crystal & symmetry & system & theory & remark & result & experimental value \\
\hline
Al1 La1 O3 & P3m1, No. 156 & - & GGA-PBE & - & E_form -2.73 eV/atom & Al1 La1 O3 (perovskite, R-3c): formation enthalpy = -1801.6 kJ/mol (298 K) \\
perovskite MgGeO3 & Pnma & - & rigid-ion Morse (force field) & - & Hill-averaged shear modulus GH 125.9 GPa; E_VRH 317.1 GPa; Poisson's ratio νH in the Hill approximation 0.259; longitudinal sound speed in the polycrystalline material 8.693 km s⁻¹; polycrystalline shear wave velocity 4.957 km s⁻¹; θD from elastic constants 777.4 K & MgGeO3 (ilmenite structure, R-3): longitudinal speed of sound = 7.97 km/s (polycrystal), transverse speed of sound = 4.21 km/s (polycrystal) \\
ordered Ge0.375Si0.625 & Pm, No. 6 & - & DFT-LDA & doubtful: it includes the strain energy of another functional's geometry & E_form 0.03 eV/atom & - \\
Ag1 Ta4 & I4/mmm, No. 139 & - & EAM (force field) & - & lowest Γ-point phonon frequency excluding acoustic modes (imaginary reported as negative) 81.80 cm^-1 & - \\
Ag3 Au1 & P4/mmm, No. 123 & - & r2SCAN meta-GGA & doubtful: it includes the strain energy of another functional's geometry & E_form -0.03 eV/atom & - \\
As7 Co9 Cr3 Sc2 & P-6, No. 174 & - & GGA-PBE & - & magnetic moment 0.19 μ_B/atom & - \\
O1 S1 Ti1 & P-4m2, No. 115 & - & PET-OMAD-S+D3(BJ) (machine-learned potential) & - & volume 16.2 Å^3/atom & - \\
ordered Ga0.5In0.5Sb & P3m1, No. 156 & - & DFT-LDA & doubtful & Hill-averaged shear modulus GH 19.78 GPa; E_VRH 52.40 GPa; elastic modulus C11 74.30 GPa; elastic modulus C12 46.53 GPa; elastic modulus C13 25.38 GPa; elastic modulus C33 105.7 GPa & - \\
ordered AlAs0.875Sb0.125 & Pm, No. 6 & +2% equibiaxial strain in (001) & GGA-PBEsol & doubtful & static relative permittivity 12.2 & - \\
cubic Laves phase ScAl2 & - & - & r2SCAN meta-GGA & - & average DOS within approximately ±0.2 eV of the Fermi level 0.563 states/eV per atom & - \\
SnMgO2 & P4mm & - & DFT-LDA & - & E_form -1.82 eV/atom & - \\
CuAu-ordered GaInP2 & P-4m2 & +2.4% biaxial strain in the (001) plane, other dimensions held & GGA-PBEsol & - & average distance from each atom to its closest neighbor 2.457 angstrom; minimum first-shell distance around P 2.424 angstrom; longest P–neighbour distance in the first coordination sphere 2.558 angstrom & - \\